{"formula": "MoIrPt", "sg": "I4mm", "xc": "GGA-PBEsol", "bulk modulus [GPa]": 308}
{"formula": "ScPdCoGa", "sg": "F-43m", "xc": "SevenNet-0 (machine-learned potential)", "remark": "not the ground state", "lowest optical phonon at the zone centre (negative if imaginary) [cm⁻¹]": 81.17}
{"formula": "Al3PAs2", "sg": "P3m1", "case": "at a pressure of 3 GPa", "xc": "HSE06", "calculated band gap [eV]": 2.00}
{"formula": "Ag2HgSnS2Se2", "sg": "Fmm2", "case": "+1.2% isotropic strain within the (001) plane", "xc": "HSE06", "calculated band gap [eV]": 0.64}